{"compound": "initially bare TiN(111), ending in Ti, then modified (N replaced by 3 Cl: 3.2 per nm²)", "system": "recoil ejection of Cl from the surface, 5.047 eV primary knock-on atom Cl in the topmost position, 3 Cl–Ti bonds to the slab, directed along the normal toward vacuum, 0.93 nm² cell, 0 K, one simulation", "method": "r2SCAN molecular dynamics", "greatest force pulling the Cl back [eV/Å]": 2.05, "rise of the Cl at the greatest force [Å]": 0.78, "angle of its flight from the normal (as the Cl comes clear) [degrees]": 4, "kinetic energy of its lateral motion (as the Cl comes clear) [eV]": 0.00, "kinetic energy of the slab (as the Cl comes clear) [eV]": 0.30, "largest displacement in the slab (as the Cl comes clear) [Å]": 0.47}